DFT results

a free-standing (-111) film of 3 cation layers cut from monoclinic (P21/c) ZrO2, bare by r2SCAN+rVV10 (remark: not checked against measurements) => diagonal component of the surface stress tensor along the 6.76 Å cell edge (tension positive) 3.63 N/m, τ⊥ (surface stress normal to the 6.76 Å cell edge, tension positive) 2.14 N/m, absolute off-diagonal component of the surface stress tensor, with one axis along the 6.76 Å cell edge 0.14 N/m